{"compound": "initially bare Cu(111), after adding 9.1 Cl per nm²", "system": "one impact of a neutral 15 eV Ar atom, incident along the normal, aimed at a point 0.1 Å from the highest atom, which is Cl, on a line that passes 0.11 Å from Cl 1.6 Å above the top and 1.10 Å from Cu 0.4 Å below the top, slab at 0 K, depths below the host's highest atom, negative above it", "method": "r²SCAN molecular dynamics", "remark": "one trajectory, not a mean", "kinetic energy carried by the projectile 92 fs into the trajectory [eV]": 1.01, "kinetic energy carried by the projectile 118.8 fs into the trajectory [eV]": 1.06}
{"compound": "GaN(0001) with 75% of a monolayer of Cl, counted per top Ga atom", "system": "one impact of a neutral 15 eV Ar atom, θ = 0°, impact point 0.1 Å from the topmost atom, Cl, trajectory 0.13 Å from Cl sitting 2.1 Å above the top and 0.40 Å from top-level Ga, T = 0 K, at the instant of maximum force on the projectile", "method": "r²SCAN molecular dynamics", "remark": "the total energy wasn't well conserved; one trajectory, not a mean", "projectile kinetic energy [eV]": 3.23}
{"compound": "initially clean Si(100)-p(2×2) buckled-dimer surface with Cl at a coverage of 10.2 × 10¹⁴ cm⁻²", "system": "one impact of a neutral 15 eV Ar atom, straight down the normal, aimed 1.55 Å off the Cl atom sitting 0.7 Å below the top and 1.81 Å off the Cl atom sitting 1.9 Å below the top, slab at 0 K, at the point of strongest force on the projectile", "method": "r²SCAN molecular dynamics", "remark": "the total energy wasn't well conserved; one trajectory, not a mean", "projectile kinetic energy [eV]": 10.14}
{"compound": "a-SiO₂ bearing 4.1 Si–CH₃ groups per nm²", "system": "one impact of a neutral 25 eV Xe atom, incident along the normal, aimed at a point 0.1 Å from the highest Si atom, on a line that passes 1.28 Å from H 1.7 Å above the top and 1.40 Å from C 0.8 Å above the top, slab at 0 K, at the moment of the greatest force on the projectile", "method": "r²SCAN molecular dynamics", "remark": "the total energy wasn't well conserved; one trajectory, not a mean; a learned potential made the glass", "projectile kinetic energy [eV]": 9.50}
{"compound": "clean m-HfO₂(1̄11)", "system": "one impact of a neutral 50 eV Ne atom, normal incidence, aimed 0.1 Å from the highest Hf atom, on a line passing 1.69 Å from O at the top and 0.10 Å from Hf 0.9 Å below the top, slab at 0 K, at the moment of greatest force on the projectile", "method": "r²SCAN molecular dynamics", "remark": "the pseudopotentials make the closest collision's repulsion too high; the total energy wasn't well conserved; one trajectory, not a mean", "projectile kinetic energy [eV]": 0.62}
{"compound": "F/W(110) with 14.2 F per nm² added to the bare surface", "system": "one impact of a neutral 15 eV Ar atom, incident along the normal, aimed at a point 0.1 Å from the middle of the widest gap between the top atoms, on a line that passes 1.92 Å from F 1.6 Å above the top and 1.74 Å from F 1.2 Å above the top, slab at 0 K, depths below the host's highest atom, negative above it", "method": "r²SCAN molecular dynamics", "remark": "one trajectory, not a mean", "kinetic energy carried by the projectile 55.1 fs into the trajectory [eV]": 3.23, "kinetic energy carried by the projectile 69.2 fs into the trajectory [eV]": 4.46, "kinetic energy carried by the projectile 82.9 fs into the trajectory [eV]": 4.95, "kinetic energy carried by the projectile 96.1 fs into the trajectory [eV]": 5.15, "kinetic energy carried by the projectile 109.1 fs into the trajectory [eV]": 5.19}
{"compound": "free sheet of graphene", "system": "one impact of a neutral 5 eV Cl atom, incident along the normal, aimed at a point 0.1 Å from the highest C atom, on a line that passes 0.10 Å from C at the top and 1.36 Å from C at the top, slab at 0 K, depths below the host's highest atom, negative above it", "method": "r²SCAN molecular dynamics", "remark": "one trajectory, not a mean", "kinetic energy carried by the projectile 1.3 fs into the trajectory [eV]": 6.10, "kinetic energy carried by the projectile 12.2 fs into the trajectory [eV]": 6.14, "kinetic energy carried by the projectile 23.1 fs into the trajectory [eV]": 5.40, "kinetic energy carried by the projectile 36.7 fs into the trajectory [eV]": 1.25, "kinetic energy carried by the projectile 38.6 fs into the trajectory [eV]": 0.57, "kinetic energy carried by the projectile 78.2 fs into the trajectory [eV]": 1.13}
{"compound": "α-Al₂O₃(0001) covered by 15.3 bridging OH groups per nm²", "system": "one impact of a neutral 50 eV Ar atom, along the normal, straight-in line passing 1.44 Å from H (z = +0.8 Å) and 0.95 Å from O (z = 0), z from the top, slab at 0 K, depth convention positive below the host's highest atom", "method": "r²SCAN molecular dynamics", "remark": "the total energy wasn't well conserved; one trajectory, not a mean", "kinetic energy carried by the projectile 25.1 fs into the trajectory [eV]": 21.49, "kinetic energy carried by the projectile 32 fs into the trajectory [eV]": 17.30, "kinetic energy carried by the projectile 114.1 fs into the trajectory [eV]": 0.76, "kinetic energy carried by the projectile 177.3 fs into the trajectory [eV]": 2.36, "kinetic energy carried by the projectile 211.5 fs into the trajectory [eV]": 2.98, "kinetic energy carried by the projectile 260.9 fs into the trajectory [eV]": 3.06}
{"compound": "rearranged form of amorphous Si3N4 with NH2 and NH", "system": "one impact of a neutral 5 eV O atom, incident along the normal, on a line that passes 1.12 Å from N 4.2 Å below the top and 0.41 Å from Si 5.2 Å below the top, slab at 0 K, depths below the host's highest atom, negative above it", "method": "r²SCAN molecular dynamics", "remark": "the total energy wasn't well conserved; one trajectory, not a mean; a learned potential made the glass", "kinetic energy carried by the projectile 266.9 fs into the trajectory [eV]": 0.07}
{"compound": "(100)-oriented Si₀.₅Ge₀.₅ (2×1 surface reconstruction, termination of 1 Cl/dimer atom)", "system": "one impact of a neutral 25 eV Xe atom, along the normal, straight-in line passing 0.53 Å from Cl (z = +2.0 Å) and 1.22 Å from Ge (z = 0), z from the top, slab at 0 K, depth convention positive below the host's highest atom", "method": "r²SCAN molecular dynamics", "remark": "one trajectory, not a mean", "kinetic energy carried by the projectile 1.3 fs into the trajectory [eV]": 25.02, "kinetic energy carried by the projectile 11.6 fs into the trajectory [eV]": 24.99, "kinetic energy carried by the projectile 22.3 fs into the trajectory [eV]": 24.45, "kinetic energy carried by the projectile 33.4 fs into the trajectory [eV]": 21.23, "kinetic energy carried by the projectile 46.2 fs into the trajectory [eV]": 11.72, "kinetic energy carried by the projectile 67.8 fs into the trajectory [eV]": 3.94}
{"compound": "initially bare TiN(100), after adding 8.4 Cl per nm²", "system": "one impact of a neutral 25 eV Ar atom, incident along the normal, aimed at a point 0.1 Å from the highest atom, which is Cl, on a line that passes 0.10 Å from Cl 2.2 Å above the top and 0.10 Å from Ti at the top, slab at 0 K, depths below the host's highest atom, negative above it", "method": "r²SCAN molecular dynamics", "remark": "one trajectory, not a mean", "kinetic energy carried by the projectile 62.6 fs into the trajectory [eV]": 1.68, "kinetic energy carried by the projectile 85.7 fs into the trajectory [eV]": 1.79, "kinetic energy carried by the projectile 108.1 fs into the trajectory [eV]": 1.81, "kinetic energy carried by the projectile 129.8 fs into the trajectory [eV]": 1.82}